HSE06 run on BaPd₈O₁₆ in Pc, No. 7 finished: magnitude of the largest Pd magnetic moment within atomic spheres = 0.37 Bohr magnetons, magnitude of the largest O magnetic moment within atomic spheres = 0.12 Bohr magnetons
r2SCAN run on NiMn₂S₄ in Fd-3m, No. 227 (remark: metallic, and in good metals electrons carry most of the heat) finished: Pugh ratio (K/G) = 1.93, longitudinal sound velocity = 5.59 km/s, sound velocity v_T (shear mode) = 3.09 km/s, average speed of sound = 3.45 km/s, θ_D = 400 K, minimum lattice thermal conductivity = 1.0 W m-1 K-1
r2SCAN+rVV10 run on K₂InAs₂ in C2/m, No. 12 finished: interband contribution to ε_2 at 0.5 eV = 1.0, interband contribution to ε_2 at 0.75 eV = 0.71, interband contribution to ε_2 at 1 eV = 1.7, interband contribution to ε_2 at 1.25 eV = 2.3, interband contribution to ε_2 at 1.5 eV = 2.6, interband contribution to ε_2 at 2 eV = 5.2
r2SCAN+rVV10 run on BaMgS₂ in Pnma, No. 62 finished: ΔE_hull = 19 meV atom⁻¹, cohesive energy per atom = 4.60 eV/atom, calculated density = 3.60 g/cm³
r2SCAN run on Ca4Bi2O9 in P-3c1 finished: electric field gradient V_zz at Bi = 13.5 ×10²¹ V/m², electric field gradient asymmetry η at the bismuth nucleus = 0.00, Bi NQCC (absolute value) = 138 MHz, highest Bi NQR frequency = 23.0 MHz
r2SCAN+U shifted to the HSE06 gap run on Sr₅Fe₄MoO₁₅ in C2/m, No. 12 finished: n(0) = 3.29, ion-clamped dielectric constant = 10.8, index of refraction at 589 nm = 1.97, long-wavelength birefringence = 0.734, birefringence at a wavelength of 589 nm = 0.355, direct absorption edge (α = 1 μm⁻¹) = 0.74 eV
r2SCAN+rVV10 run on NaSr₂CeS₄ in P2/m, No. 10 finished: net spin moment = 0.00 μB/atom
r2SCAN+U run on CaFeO₂I in C2/m, No. 12 finished: Fe-site μ_spin magnitude (incl. SOC) = 3.81 Bohr magnetons
r2SCAN run on Mg₂CrN₃ in Cmc2₁, No. 36 finished: net spin moment = 0.17 μB/atom
r2SCAN run on PbCu2SiS4 in P3221 finished: average QTAIM atomic volume of Pb = 24.1 Å3, average QTAIM atomic volume of Cu = 14.1 Å3, average QTAIM atomic volume of Si = 5.9 Å3, average QTAIM atomic volume of S = 25.5 Å3
r2SCAN run on SrYZn₄ in P6/mmm, No. 191 finished: atomic volume = 22.4 Å^3/atom
r2SCAN run on Sr2Pt4AlGe3 in P-4m2 finished: closest Pt–Ge contact distance = 2.53 Å, closest Pt–Al contact distance = 2.54 Å, closest Sr–Ge contact distance = 3.32 Å